Crystal, Case, Theory, Remark, net Rh growth per cycle at 100 °C [atoms/nm²]
thermal ALD of rhodium films on the Rh(111) substrate by sequential exposures to [Rh(acac)3] and H₂O, "doses: 10 Pa for 2 s then 100 Pa for 10 s, with 5 s purges, acac: acetylacetonate", a mean-field microkinetic model on optB88-vdW//rev-vdW-DF2 (worse than guessing on published processes), "this model missed its lab check; the model has no sink for the precursor's carbon, so any that stays limits growth; no growth of Rh, with solid C favoured; that may be false, as this functional puts deposition too far uphill; not yet steady", 0.00